First-principles data

ordered Mg0.5Zn0.5Se [Pna21, orthorhombic] was studied in PBEsol+U, where its CBM effective mass equals 0.15 mₑ.

HfSHBr [R3m, rhombohedral] was studied in DFT-PBEsol, where its CBM effective mass equals 0.71 mₑ.

Within r2SCAN+rVV10, WMo2S3Te3 [Cm] (remark: doubtful) is found to have a CBM effective mass of 0.55 mₑ.

InAl3P2Sb2 [P3m1] was studied in r2SCAN+D3(BJ)+SOC, where its CBM effective mass equals 0.23 mₑ.